Simulation summary

monoclinic CoGe (C2/m), (110) top surface, current in that plane and perpendicular to [001], single crystal with fully diffuse surfaces by r²SCAN + a Boltzmann size-effect model (remark: not checked against measurements; its bulk resistivity comes from a calculation that missed its lab check) → ρ$_{film}$ (5 nm, 295 K) 102 μΩ-cm, ρ$_{film}$ (10 nm, 295 K) 74.4 μΩ-cm, ρ$_{film}$ (20 nm, 295 K) 59.4 μΩ-cm
D1a Ni$_{4}$W, (100) single crystal, transport along [001], fully diffuse surface scattering (p = 0) by r²SCAN + a Boltzmann size-effect model (remark: not checked against measurements; its bulk resistivity comes from a calculation that missed its lab check) → ρ$_{film}$ (5 nm, 295 K) 25.9 μΩ-cm, ρ$_{film}$ (10 nm, 295 K) 22.0 μΩ-cm, ρ$_{film}$ (20 nm, 295 K) 20.0 μΩ-cm